{"formula": "cesium potassium rubidium fluoride CsK2Rb2F5", "sg": "C2/m, No. 12", "case": "-3% uniaxial strain along [001], other dimensions held", "xc": "PBEsol", "remark": "without LO-TO splitting", "maximum zone-center phonon frequency (no LO-TO splitting) [cm⁻¹]": 249}
{"formula": "InAsO4", "sg": "I4_1/a, No. 88", "xc": "LDA", "computed band-gap energy [eV]": 1.29}